We ran r2SCAN+rVV10 on K2In2Sb3 (P21/c) and found that its mass per unit volume is 4.61 g/cm3, its formation energy ΔE_cp relative to the most competing phases is -44 meV per atom and its energy of cohesion is 2.70 eV atom⁻¹. When PrYO3 (Pnma) is calculated with r2SCAN, the mass per unit volume is 6.12 g/cm3 and the formation energy ΔE_cp relative to the most competing phases is 26 meV per atom. We ran r2SCAN on Zr₇N₈ (P-1) and found that its mass per unit volume is 6.57 g/cm3, its formation energy ΔE_cp relative to the most competing phases is 3 meV per atom, its energy of cohesion is 7.09 eV atom⁻¹ and its N(E_F) is 0.23 per eV per atom. When Mg₃CdTe₄ (P-43m) is calculated with r2SCAN+rVV10, the mass per unit volume is 4.29 g/cm3, the formation energy ΔE_cp relative to the most competing phases is 2 meV per atom and the energy of cohesion is 3.00 eV atom⁻¹. We ran HSE06 on Tb(SeO3)F (P21/m) and found that its mass per unit volume is 4.95 g/cm3 and its formation energy ΔE_cp relative to the most competing phases is -11 meV per atom. When Co₃Fe₄(PO₄)₆ (P-1) is calculated with r2SCAN+U, the mass per unit volume is 3.93 g/cm3 and the formation energy ΔE_cp relative to the most competing phases is -15 meV per atom. When NaCu₂O₂ (Pnma) is calculated with r2SCAN, the mass per unit volume is 5.11 g/cm3, the formation energy ΔE_cp relative to the most competing phases is -31 meV per atom and the energy of cohesion is 3.91 eV atom⁻¹. We ran r2SCAN+U on orthorhombic Cr2Mo3O12 (Pbcn) and found that its mass per unit volume is 3.55 g/cm3 and its formation energy ΔE_cp relative to the most competing phases is -21 meV per atom. We ran r2SCAN+rVV10 on Ga₂Se₅ (C2) and found that its mass per unit volume is 5.03 g/cm3 and its energy of cohesion is 3.26 eV atom⁻¹. When HfBeTl (Cmcm) is calculated with r2SCAN+rVV10, the mass per unit volume is 12.07 g/cm3, the formation energy ΔE_cp relative to the most competing phases is 133 meV per atom, the energy of cohesion is 4.37 eV atom⁻¹ and the N(E_F) is 0.46 per eV per atom. When FeNiP (Pnma) is calculated with r2SCAN, the mass per unit volume is 7.25 g/cm3, the formation energy ΔE_cp relative to the most competing phases is -11 meV per atom, the energy of cohesion is 4.67 eV atom⁻¹ and the N(E_F) is 0.25 per eV per atom. We ran r2SCAN on pyrochlore Er₂V₂O₇ and found that its mass per unit volume is 7.44 g/cm3, its formation energy ΔE_cp relative to the most competing phases is 46 meV per atom and its N(E_F) is 0.06 per eV per atom. We ran r2SCAN on YNi2P2 (I4/mmm) and found that its mass per unit volume is 6.40 g/cm3, its formation energy ΔE_cp relative to the most competing phases is -9 meV per atom, its energy of cohesion is 5.13 eV atom⁻¹ and its N(E_F) is 0.30 per eV per atom. When ScAsO₃ (R3m) is calculated with r2SCAN+rVV10, the mass per unit volume is 3.89 g/cm3, the formation energy ΔE_cp relative to the most competing phases is 44 meV per atom and the energy of cohesion is 5.74 eV atom⁻¹. When Sc₂SiSe (I4₁/amd) is calculated with r2SCAN+rVV10, the mass per unit volume is 4.02 g/cm3, the formation energy ΔE_cp relative to the most competing phases is 55 meV per atom, the energy of cohesion is 5.33 eV atom⁻¹ and the N(E_F) is 0.16 per eV per atom. When chalcopyrite silver indium telluride is calculated with r2SCAN+rVV10, the mass per unit volume is 5.93 g/cm3 and the energy of cohesion is 3.03 eV atom⁻¹. Measurements on it find a density of 6.08 g/cm³ (chalcopyrite) and a cohesive energy of 2.68 eV per atom (heat of atomization). We ran optB86b-vdW on As₂TeSe₂ (R-3m) and found that its mass per unit volume is 5.89 g/cm3 and its formation energy ΔE_cp relative to the most competing phases is 46 meV per atom. We ran revTPSS on Sc₄RhIn₃ (P4/mmm) and found that its mass per unit volume is 6.38 g/cm3 and its N(E_F) is 0.62 per eV per atom. We ran revTPSS on BaCu3Si2 (Cmcm) and found that its mass per unit volume is 6.40 g/cm3 and its N(E_F) is 0.35 per eV per atom. We ran r2SCAN+rVV10 on Ca₆N₂Te₃ (R-3c) and found that its mass per unit volume is 4.00 g/cm3, its formation energy ΔE_cp relative to the most competing phases is -77 meV per atom and its energy of cohesion is 4.34 eV atom⁻¹. We ran r2SCAN+rVV10 on YPt₂Ge (Pnma) and found that its mass per unit volume is 12.69 g/cm3, its formation energy ΔE_cp relative to the most competing phases is -20 meV per atom, its energy of cohesion is 6.24 eV atom⁻¹ and its N(E_F) is 0.34 per eV per atom. When W₇Mo₂₄Fe (Fm-3m) is calculated with r2SCAN, the mass per unit volume is 12.11 g/cm3, the formation energy ΔE_cp relative to the most competing phases is 22 meV per atom, the energy of cohesion is 6.09 eV atom⁻¹ and the N(E_F) is 0.50 per eV per atom. We ran r2SCAN+rVV10 on Ti₂Pd₂Pt (Cmcm) and found that its mass per unit volume is 11.01 g/cm3, its formation energy ΔE_cp relative to the most competing phases is -1 meV per atom, its energy of cohesion is 5.76 eV atom⁻¹ and its N(E_F) is 0.59 per eV per atom. When L12 NbZn3 (Pm-3m) is calculated with PBEsol, the mass per unit volume is 8.23 g/cm3, the formation energy ΔE_cp relative to the most competing phases is -30 meV per atom and the N(E_F) is 0.33 per eV per atom.